First-principles data

At the r2SCAN level, ordered In₀.₈Ga₀.₂As₀.₁P₀.₁Sb₀.₈ (C222) shows a volumetric mass density of 5.509 g/cm3, a mean NN distance of 2.720 angstrom, a unit-cell parameter a of 6.358 angstrom, a lattice parameter b of 31.88 angstrom, a c-axis lattice parameter of 6.358 angstrom and an average Ga-site bond length (4 nearest neighbors) of 2.692 angstrom.
According to r2SCAN, Pb2HgZnSe4 (Pm) has a volumetric mass density of 6.502 g/cm3, a mean NN distance of 2.610 angstrom, a unit-cell parameter a of 6.632 angstrom, a lattice parameter b of 4.181 angstrom, a c-axis lattice parameter of 9.177 angstrom and a cell angle beta (conventional cell) of 91.14 °.
According to PBEsol, ordered Mg₀.₅Zn₀.₅PbS₂ (I4̄) (at 1 GPa) has a volumetric mass density of 5.790 g/cm3, a mean NN distance of 2.469 angstrom, a minimum distance from Pb to its nearest neighbors of 2.843 angstrom and a maximum distance from Pb to its first-shell neighbors of 2.886 angstrom.
According to PBEsol, Cr₂Co₃Cu (P4/mmm) has a volumetric mass density of 9.050 g/cm3, a mean NN distance of 2.424 angstrom, a unit-cell parameter a of 2.468 angstrom, a c-axis lattice parameter of 10.37 angstrom and an average Co-site bond length (12 nearest neighbors) of 2.461 angstrom.